- InBNSb in P-6m2: PBE+D3 volume per atom 20.2 Å^3/atom
- In3PAs2 in Imm2: DFT (PBEsol) volume per atom 27.2 Å^3/atom